Calculated properties

Mg2 O6 Sc1 Ta1 (space group R3); DFT-r2SCAN (remark: signs depend on the cell's orientation); piezo constant e11 -0.12 C/m2; piezo constant e14 0.17 C/m2; piezo constant e15 0.83 C/m2; piezo constant e22 0.39 C/m2; piezo constant e31 -0.28 C/m2; piezo constant e33 0.32 C/m2
Al1 As3 O9 (space group Cc); DFT-r2SCAN (remark: signs depend on the cell's orientation); piezo constant e31 -0.02 C/m2; piezo constant e32 -0.15 C/m2; piezo constant e33 0.03 C/m2; piezo constant e35 0.08 C/m2